tin dibromide (SnBr2) in Pnma ((001) plane strained biaxially by -2.4%) was studied in rev-vdW-DF2, where its hole mass (harmonic mean over directions) equals 1.414 m_e, its energy relative to the unstrained cell equals 2.902 meV/atom and its mean in-plane stress, positive in tension equals -0.578 GPa. Within GGA-PBEsol, GaAlPSb in Pmm2 (+2.25% shear strain between [010] and [001]) (remark: doubtful: the gap is so narrow that the bands may be inverted) is found to have a hole mass (harmonic mean over directions) of 0.152 m_e. A sheet of SnPtS4 (+3% uniaxial strain along a shortest lattice vector) was studied in r²SCAN (remark: doubtful), where its hole mass (harmonic mean over directions) equals 0.514 m_e. Within PBE+D3, yavapaiite-type BaSnP2O8 (-4.5% [010] uniaxial strain) (remark: doubtful) is found to have a hole mass (harmonic mean over directions) of 1.942 m_e. Within rev-vdW-DF2, GeBi3SbTe7 in P3m1 is found to have a hole mass (harmonic mean over directions) of 0.084 m_e. Within GGA-PBE, anhydrous magnesium chloride (MgCl2) in P4_2/mnm ((001)-plane biaxial strain: +2%, cell clamped out of plane) is found to have a hole mass (harmonic mean over directions) of 1.711 m_e, an energy relative to the unstrained cell of 3.772 meV/atom and a mean in-plane stress, positive in tension of 1.300 GPa. Within GGA-PBEsol, defect chalcopyrite cadmium selenogallate ((001) plane strained biaxially by +1.5%) is found to have a hole mass (harmonic mean over directions) of 0.288 m_e, an energy relative to the unstrained cell of 1.408 meV/atom and a mean in-plane stress, positive in tension of 0.584 GPa. Within GGA-PBEsol, PbGe3SSe3 in Pm is found to have a hole mass (harmonic mean over directions) of 0.395 m_e.